Simulation summary

compound	symmetry	case	method	remark	result
Ga2Pd2Sc	P-3m1, No. 164	-	PET-OMAD-S (machine-learned potential)	without LO-TO splitting	highest Γ-point phonon frequency 246 cm^-1
B2GaNSb2	P3m1, No. 156	-	PBEsol	-	single-crystal elastic constant C33 244.9 GPa; single-crystal elastic constant C44 55.86 GPa; ν_VRH 0.232; isotropic aggregate V_P 5.689 km s⁻¹; isotropic aggregate V_S 3.360 km s⁻¹; Debye temperature from elastic constants 438.7 K
GeSiTa2Ti2	P4mm, No. 99	fixed Zr2Ti2GeSi cell	r2SCAN	without LO-TO splitting	highest Γ-point phonon frequency 358 cm^-1
AcBiNa2Se4	P2/m, No. 10	-	r2SCAN+SOC	-	mean atomic volume 28.8 Å³ per atom
ZrSn2S3Se3	P3m1	-0.5% biaxial strain in the (0001) plane	r2SCAN+D3(BJ)	-	strain perpendicular to the (0001) plane 0.313 %
CaF6Pb2	Immm, No. 71	-	PBEsol	-	compression modulus 78 GPa
AgAlS4Si	I-4, No. 82	-	DD-RSH-CAM	-	calculated band gap 4.35 eV
H2Rb2S	I4/mmm, No. 139	-	PET-OMAD-S (machine-learned potential)	-	single-crystal elastic constant C44 8.75 GPa; ν_VRH 0.181; isotropic aggregate V_P 3.557 km s⁻¹; isotropic aggregate V_S 2.221 km s⁻¹; Debye temperature from elastic constants 258.5 K